Calculated properties

transition-state theory on rev-vdW-DF2//r2SCAN+rVV10 gives the reaction HfCl4 → HfCl3* + Cl* on aminated monoclinic HfO2(001), with 3.8 bridging NH2 and 3.8 bridging OH per nm² (1.06 nm² cell, gas at 10 Pa) (remark: this method missed its lab check on sticking probabilities; a lower path may exist; the product can fall back, so it assumes a further step that takes 1 s; the slab has a lower form; with estimated vibrations) a log10 of the site-normalised net rate (s⁻¹) at 150 °C, parallel reactions not considered of -6.8, a log10 of the site-normalised net rate (s⁻¹) at 250 °C, parallel reactions not considered of -5.3, a log10 of the site-normalised net rate (s⁻¹) at 350 °C, parallel reactions not considered of -4.5 and a log10 of the site-normalised net rate (s⁻¹) at 450 °C, parallel reactions not considered of -4.6.
optB88-vdW//r2SCAN+rVV10 predicts that trihydrido(trimethylamine)aluminium adsorbed on a full inhibitor layer of butanethiol (bound by BuSH → C4H9S* + ½ H2; 5.6 per nm²), less one molecule per cell, on clean (100)-oriented TiN surface (1.78 nm² supercell) (remark: not checked against measurements; its electronic state is in doubt; the adsorbed precursor has a lower state, perhaps behind a barrier; the reference layer relaxed to a lower form) has a molecular adsorption energy, E(surface + molecule) − E(surface) − E(molecule) of -0.51 eV.
r2SCAN+rVV10 gives the reaction Co(C5H5)* + H2 → CoH(C5H5)* + H* (with that H on an atom that held the fragment) on methylated amorphous SiO2 (a model of SiOCH), with 2.8 Si-CH3 and 1.4 OH per nm², carrying the product of O-H* + CoCp2 → O-Co(C5H5)* + CpH (1.45 nm² supercell) (remark: not checked against measurements; one patch of a glass that a learned potential made; the precursor's own reaction is doubtful; the slab may have a lower form) a ΔEr for forming the adsorbed products from the non-interacting reactants, with the surface annealed of 0.25 eV.
rev-vdW-DF2//r2SCAN+rVV10 gives the reaction [C4H9S]* + MoO2Cl2 → Cl* + [C4H9S]MoO2Cl at a full inhibitor layer of butanethiol (bound by BuSH → C4H9S* + ½ H2; 5.7 per nm²), less one molecule per cell, on Ru(0001), with a quarter layer of O in hcp hollows (2×2) (1.76 nm² cell) (remark: not checked against measurements; the reference layer relaxed to a lower form) a ΔEr for forming the adsorbed products from the non-interacting reactants of -0.16 eV and an overall energy change of reaction from isolated reactants to isolated products of 1.16 eV.
transition-state theory on r2SCAN+rVV10 predicts that the reaction N-H* + Ru(EtCp)2 → N-Ru(EtCp)* + EtCpH (Ru(EtCp)2 = bis(ethylcyclopentadienyl)ruthenium) at a full inhibitor layer of octylphosphonic acid (bound by OctPO3H2 + NH2* → PC8H18O3* + NH3; 4.3 per nm²), less one molecule per cell, on a-Si3N4 surface bearing 4.3 NH2 groups and 4.3 NH groups per nm² (1.16 nm² surface unit cell, gas-phase pressure of 10 Pa) (remark: not checked against measurements; from a constrained structure, not a true saddle; its edge-sharing tetrahedra may be unusually reactive; one patch of a glass that a learned potential made; the reference layer relaxed to a lower form; the slab has a lower form; with estimated vibrations) has a log10 A (s⁻¹), reaction from the adsorbed state, 250 °C of 12.9 and a lg(k/s⁻¹) for the reaction starting from the adsorbed state, 250 °C of -51.6.
transition-state theory on rev-vdW-DF2//r2SCAN+rVV10 predicts that MoCl5 adsorbed on a full inhibitor layer of aniline (bound by aniline → C6H6N* + H*; 3.6 per nm²), less one molecule per cell, on clean CoSi2(111) whose top three atomic planes are Si, Co and Si, in that order (1.10 nm² supercell) (remark: not checked against measurements; with estimated vibrations) has an Arrhenius desorption activation energy of the intact molecule at 400 °C of 1.71 eV, a log10(k_des/s⁻¹) for molecular desorption at 250 °C of 2.4, a log10(k_des/s⁻¹) for molecular desorption at 400 °C of 6.1 and a log10(k_des/s⁻¹) for molecular desorption at 550 °C of 8.4.
rev-vdW-DF2//r2SCAN+rVV10 gives the reaction [C8H17O3P]H* + Ru(EtCp)2 → [C8H17O3P]Ru(EtCp)* + EtCpH (Ru(EtCp)2 = bis(ethylcyclopentadienyl)ruthenium) at a full inhibitor layer of octylphosphonic acid (bound by OctPO3H2 → PC8H18O3* + ½ H2; 5.4 per nm²) on bare Cu(111) slab (1.48 nm² supercell) (remark: not checked against measurements; from a constrained structure, not a true saddle) a TS energy relative to separated reactants of 11.26 eV and an Ea from the adsorbed state of 11.68 eV.
r2SCAN+rVV10 gives the reaction Hf(NMe2)4 → C8H23HfN4* + H* (by C-H scission, on the surface's metal atoms; Hf(NMe2)4 = tetrakis(dimethylamido)hafnium) at a full inhibitor layer of ethanol (bound by EtOH → C2H5O* + ½ H2; 7.8 per nm²), less one molecule per cell, on distorted cubic TaN(100), bare (1.54 nm² supercell) (remark: not checked against measurements; a product has no bond to the surface, and might desorb; its electronic state is in doubt; the ideal slab's distortion is peculiar to this cell) a ΔEr for forming the adsorbed products from the non-interacting reactants of 0.54 eV.